Simulation summary

Calculations on the reaction SiN(CH3)2* → N(CH3)2* + Si* on Mo(321) with optB88-vdW//rev-vdW-DF2 (remark: the same calculation in rev-vdW-DF2 missed its lab check) yield a forward activation barrier from the adsorbed reactant of 0.42 eV. With r²SCAN with semicore states, we obtain for an In atom (bonded to 5 O at 2.05 to 2.18 Å) in amorphous mixed oxide of indium, gallium and zinc in the atomic proportions 1:2:1 (defect-free quenched configuration #4) (remark: such values missed their lab check, which had only other elements; a learned potential made the glass; the sign means little, as η is near 1) a ¹¹⁵In C_Q of -124 MHz. Calculations on the reaction Hf(OCH3)4* + 4 H* (on O) → Hf vacancy holding 4 H + Hf(OCH3)4(g) at a top Hf atom (originally bonded to 5 O) on amorphous HfO2 with an unpassivated surface (surface area of 1.19 nm² per cell) with HSE06-D3(BJ)//r²SCAN+rVV10 (remark: not checked against measurements; a state may be metastable; one patch of a glass that a learned potential made) yield an etch product desorption energy of 3.45 eV. Calculations on the Mg_Si defect 3.1 Å beneath the Ni-terminated (100) surface of δ-Ni2Si (lattice parameters b < a < c) with BEEF-vdW on rescaled rev-vdW-DF2 geometries (remark: the same calculation in rev-vdW-DF2 missed its lab check on pure metals) yield an energy change on moving the impurity to this site from an equivalent site 3.5 Å below the surface of 0.09 eV. Calculations on a C atom (in C6H7; bonded to H and 2 C, and to Ru of the surface; one of 4 alike) of reacted Pt(MeCp)Me3 (split into C2H6Pt (on Ru), C6H7 (on Ru) and CH3 (on Ru)) on clean Ru(0001) (adsorbate coverage of 0.99 per nm²) with r²SCAN ΔSCF on r²SCAN+rVV10 geometries (remark: not checked against measurements; other products may be lower) yield a core-level C 1s binding-energy shift (relative to C bonded to H, 2 C and Pt in gaseous Pt(MeCp)Me3, 1.41, 1.43 and 2.33 Å from its heavy neighbours, after adding the adsorbate-free surface's work function) of -1.14 eV, an initial-state part of the C 1s shift (relative to C bonded to H, 2 C and Pt in gaseous Pt(MeCp)Me3, 1.41, 1.43 and 2.33 Å from its heavy neighbours, after adding the adsorbate-free surface's work function) of 1.25 eV and a final-state (screening) part of the C 1s shift (relative to C bonded to H, 2 C and Pt in gaseous Pt(MeCp)Me3, 1.41, 1.43 and 2.33 Å from its heavy neighbours, after adding the adsorbate-free surface's work function) of -2.39 eV. With LDA, we obtain for a rocksalt (RS) AlN supercell with substitutional doping of 8.33 Ca per 100 cations and 8.33 O per 100 anions (fully relaxed, single Al44Ca4N44O4 SQS) (remark: the same calculation in r2SCAN+rVV10 missed its lab check) a relative energy with respect to the wurtzite phase of 204.2 meV per formula unit. With RPBE on rescaled r²SCAN geometries, we obtain for a suspended 0.59 nm diameter [001]-oriented nanowire of dimolybdenum nitride (I41/amd) (Mo12N6 per period, 18 atoms in total) (remark: not checked against measurements) an excess energy with respect to bulk at 0 K of 1.071 eV/atom and a surface excess energy based on nominal area at 0 K of 2.08 J/m². With r²SCAN with semicore states, we obtain for an O atom (bonded to 1 In and 3 Zn at 1.92 to 2.14 Å) in amorphous In-Zn-O with In:Zn = 1:3 (defect-free quenched configuration #2) (remark: such values missed their lab check; a learned potential made the glass) a C_Q(¹⁷O) of -2.29 MHz. Calculations on a pair of substitutional aluminum (replacing rhodium) and interstitial oxygen atoms in rhodium (Fm-3m) (108 atoms in the defect-free supercell) with r2SCAN (remark: not checked against measurements; the interaction reaches far, so further shells and periodic images may matter) yield a binding energy of the lowest-energy configuration found (positive = attractive) of 0.856 eV. With transition-state theory on optB88-vdW//r²SCAN+rVV10, we obtain for tricarbonyl(trimethylenemethane)ruthenium adsorbed on a full inhibitor layer of 3-hexyne (bound by hexyne → C6H9* + H*; 2.6 per nm²) on clean C54-TiSi2(001) (A = 1.57 nm² per cell) (remark: not checked against measurements; the slab has a lower form; with estimated vibrations) a decadic logarithm of the molecular desorption rate constant in s⁻¹ at 150 °C of 11.2 and a decadic logarithm of the molecular desorption rate constant in s⁻¹ at 250 °C of 12.5. Calculations on the gas-phase dissociative electron attachment e⁻ + IrCp(chd) → Ir(chd)⁻ + Cp (chd: 1,3-cyclohexadiene) with ωB97M-V//ωB97X-D3(BJ) (remark: not checked against measurements) yield a thermodynamic threshold (T = 0 K) of 4.88 eV. With LAK with a full core hole on r²SCAN geometries, we obtain for an O atom (neighbours In at 2.15 Å (which has 5 O), In at 2.21 Å (6 O), In at 2.26 Å (6 O), In at 2.45 Å (5 O)) in amorphous In-Zn-O with In:Zn = 1:1 (pristine, quenched model 2, 1 eV broadening, energies calibrated against the measured ZnO peak) (remark: such values missed their lab check; a learned potential made the glass) an O K-edge onset energy (σ = 0.25 Mb) of 531.23 eV, an O K-edge XAS centroid (528–548 eV) of 537.86 eV, an oxygen K-edge absorption peak energy (1st of 3 peaks) of 533.0 eV, an O K-edge photoabsorption peak location (no. 2 of 3) of 537.6 eV and an O K-edge XANES peak position (peak 3 of 3) of 546.7 eV. Calculations on Cu migration by the vacancy mechanism in Zr (P63/mmc) (on Zr's site, paired with a vacancy of Zr) with RPBE on r²SCAN geometries (remark: not checked against measurements) yield an activation energy for migration within the (001) plane of 0.73 eV, an E_m (3D), upper bound of 0.81 eV, a maximum saddle-point energy of the dopant-moving jumps, with the lowest dopant–vacancy pair as zero of 0.73 eV and an E_b(solute–vacancy), with E_b > 0 for attraction of 0.06 eV. With r²SCAN+rVV10//rev-vdW-DF2, we obtain for the reaction H2O* → OH* + H* on Si-terminated IrSi(011) (axes b < a < c) (remark: not checked against measurements) a reaction energy at infinite separation of the adsorbed species of -1.04 eV. Calculations on a surface Si atom (bonded to H, 3 Co and Si; level with the adsorbate-free surface's top heavy atom) beside reacted H2 (split into 2 × H (on Co and Si)) on CoSi2(111) without adsorbates, its outer trilayer consisting of one Co plane between two Si planes (adsorbate coverage of 0.91 per nm²) with r²SCAN ΔSCF on r²SCAN+rVV10 geometries (remark: its lab check passed, but had no case like this; other products may be lower) yield a Si 2p3/2 binding energy (referenced to the Fermi level, calibrated to one measured line) of 98.90 eV, a Si 2p3/2 binding energy shift relative to the substrate peak of -0.49 eV, an initial-state term of ΔE_B(Si 2p3/2) relative to the substrate line of -0.27 eV and a final-state contribution to the Si 2p3/2 core-level shift relative to the substrate peak of -0.22 eV. With r²SCAN+rVV10, we obtain for a single Cl adatom on 1L-WSe2 a nearest-neighbor Se distance at the saddle point of the minimum-barrier hop of 3.05 Å, an elevation above the unadsorbed surface's outermost atom at the activated state of the easiest hop of 2.45 Å, a Bader charge at the transition state for the most favourable hop of -0.48 e and a magnitude of the adatom's Hirshfeld magnetic moment (spin only) at the easiest hop's transition state of 0.36 Bohr magnetons.